First-principles data

crystal  space group  system  functional  result
Si4CSn3  P-4m2  -  DFT-PBEsol  near-Fermi-level density of states (DOS, window half-width ≈ 0.4 eV) 0.280 states/eV per atom
MgScPtCu  F-43m  Ni substituting for Pt, 1 in 8  optB88-vdW  near-Fermi-level density of states (DOS, window half-width ≈ 0.4 eV) 0.595 states/eV per atom
intermetallic Y5CuIn4  P4/mmm, #123  -  DFT-r2SCAN  unit-cell edge length a 3.538 Å; lattice parameter c 20.25 Å; ρ_calc 6.338 g/cm3; nearest-neighbor distance averaged over all atoms 3.195 Å; minimum interatomic distance 3.010 Å
cobaltite (cobalt arsenic sulfide)  -  (010)-oriented surface, 16.5 Å thick film  MACE-MPA-0 (machine-learned potential)  surface energy σ 1.2 J m-2